First-principles data

Crystal; Space group; Case; observed; Functional; Result
c-Si; -; (111) face, 12.6 Å layer with hydrogen surface passivation; bulk Si (Fd-3m): smallest direct gap = 3.4 eV (298 K, at Γ); HSEsol; calculated Eg (direct) 2.415 eV
CoLuTeSe; No. 156; (11-20) face, thickness t = 5.6 Å; -; LDA; E_vac − EF 4.05 eV